PET-OMat-S (machine-learned potential) predicts that SrAs2O6 [P-31m, #162] (external pressure of 2 GPa) (remark: without LO-TO splitting) has a maximum zone-center phonon frequency (no LO-TO splitting) of 719 cm-1.